DFT results

r2SCAN+rVV10 gives Cr-site Ti (TiCr) in intermetallic CrCuAl$_2$ (P4/mmm) (1 in 8) a substitution energy of -0.71 eV.
LDA predicts that Al-site Si (SiAl) in intermetallic Nb$_2$CuAl$_3$ (R$\bar{3}$m) (1 in 12) (remark: doubtful: it includes the strain energy of another functional's geometry) has a substitution energy of -0.15 eV.
r2SCAN+SOC predicts that Zn-site Cd (CdZn) in intermetallic Y$_2$ZnAl (Amm2) (1 in 6) (remark: doubtful: it includes the strain energy of another functional's geometry) has a substitution energy of 0.11 eV.
r²SCAN gives Sn-site In (InSn) in ordered Sn$_{0.2}$Ge$_{0.8}$ (C2/m) (1 in 6) a substitution energy of -0.20 eV.